First-principles data

Crystal	Symmetry	System	Functional	Remark	Diffusion activation energy Q of Al for net transport, not tracer diffusion, at 300 °C [eV]	log10 of the mass-transport (non-tracer) diffusion coefficient of Al in cm²/s at 100 °C	log10 of the mass-transport (non-tracer) diffusion coefficient of Al in cm²/s at 300 °C	log10 of the mass-transport (non-tracer) diffusion coefficient of Al in cm²/s at 400 °C
zirconium trialuminide	Pm-3m	0.2 atomic percent excess aluminum	PBEsol + transition-state theory with r²SCAN vibrations	the same calculation in r2SCAN missed its lab check on diffusion in compounds; a lower path may exist	1.90	-27.1	-18.1	-15.7